When In5Ni in P4/mmm is calculated with GGA-PBEsol, the ΔHf is 0.00 eV per atom.

When Au3Ag in P-6m2, no. 187 is calculated with HSE, the ΔHf is -0.01 eV per atom.

When BaSrCa2As2O in I4mm, no. 107 is calculated with MACE-MPA-0 (machine-learned potential), the ΔHf is -1.77 eV per atom.

We ran DFT-LDA on PdGeS4 in P2/m and found that its ΔHf is -0.40 eV per atom.

When CaRh2GaSi in I4mm, no. 107 is calculated with r²SCAN, the ΔHf is -0.93 eV per atom.

When Ga5P3Se3 in Pmm2, no. 25 is calculated with r²SCAN, the ΔHf is -0.60 eV per atom.

We ran DFT-LDA on Ta8Co2SiGe in P422 and found that its ΔHf is -0.40 eV per atom.

When Mo3Pb in Pm-3n is calculated with SG4, the ΔHf is 0.39 eV per atom.

We ran DFT-LDA on LiTiPtGa in F-43m, no. 216 and found that its ΔHf is -0.83 eV per atom.

We ran RPA@r²SCAN on MgTiIrGa in F-43m, no. 216 and found that its ΔHf is -0.59 eV per atom.

We ran PBEsol+D3(BJ) on ordered Sb2Se1.5Te1.5 in Cm, no. 8 (remark: doubtful: it includes the strain energy of another functional's geometry) and found that its ΔHf is -0.17 eV per atom.

When ordered MnFe2Al0.5In2.5 in I4/mmm, no. 139 is calculated with GGA-PBEsol, the ΔHf is 0.22 eV per atom.

We ran GGA-PBEsol on Na2La4Ta2S11O in P1, no. 1 and found that its ΔHf is -1.77 eV per atom.

We ran r²SCAN on Al5InAs6 in P-31m, no. 162 and found that its ΔHf is -0.24 eV per atom.

When ordered Mg0.25Hg0.125Zn0.625Te in P3m1, no. 156 is calculated with PET-OMat-S+D3(BJ) (machine-learned potential), the ΔHf is -0.44 eV per atom.

We ran rev-vdW-DF2 on NiCuIn4 in P4/mmm, no. 123 (remark: doubtful: it includes the strain energy of another functional's geometry) and found that its ΔHf is -0.06 eV per atom.

We ran GGA-PBEsol on Ag2ZnGeS3Te in Cm, no. 8 and found that its ΔHf is -0.29 eV per atom.

We ran PET-MAD-S 1.6 (machine-learned potential) on VMoP2 in Imm2 and found that its ΔHf is -0.81 eV per atom.

We ran rev-vdW-DF2 on Sn2PtS6 in C2/m, no. 12 (remark: doubtful: it includes the strain energy of another functional's geometry) and found that its ΔHf is -0.53 eV per atom.

When BaCaZnSe3 in Cmcm is calculated with GGA-PBEsol, the ΔHf is -1.59 eV per atom.

When Ca2CuO2F2 in I4/mmm, no. 139 is calculated with HSE, the ΔHf is -2.62 eV per atom.

We ran optB86b-vdW on ordered AgAuSe0.25S0.75 in Cm, no. 8 (remark: doubtful: it includes the strain energy of another functional's geometry) and found that its ΔHf is -0.01 eV per atom.

We ran RPA@r²SCAN on ZrV2C2 in R-3m, no. 166 and found that its ΔHf is -0.57 eV per atom.

When ordered YAgTe0.5Se1.5 in Cm, no. 8 is calculated with GGA-PBEsol, the ΔHf is -1.14 eV per atom.

When Sc2BiSb5S12 in P1, no. 1 is calculated with r²SCAN+SOC (remark: doubtful: it includes the strain energy of another functional's geometry), the ΔHf is -0.73 eV per atom.

When elpasolite Cs2KGaF6 is calculated with SevenNet-l3i5 (machine-learned potential), the ΔHf is -2.88 eV per atom.

When Nb10PbSi in C2/m, no. 12 is calculated with GGA-PBEsol, the ΔHf is -0.04 eV per atom.

When ordered AgIn0.5Ga0.5Se2 in I-4, no. 82 is calculated with PET-MAD-S 1.6 (machine-learned potential), the ΔHf is -0.54 eV per atom.

When MgPb4Se5 in Immm, no. 71 is calculated with DFT-LDA (remark: doubtful: it includes the strain energy of another functional's geometry), the ΔHf is -0.64 eV per atom.

When InAl3N3Sb in P3m1, no. 156 is calculated with r²SCAN+D4 (remark: doubtful: it includes the strain energy of another functional's geometry), the ΔHf is -0.64 eV per atom.

We ran GGA-PBEsol on CaCd3ZnTe5 in R3m, no. 160 and found that its ΔHf is -0.54 eV per atom.

We ran r²SCAN on Ti6SnPb in Amm2, no. 38 and found that its ΔHf is -0.23 eV per atom.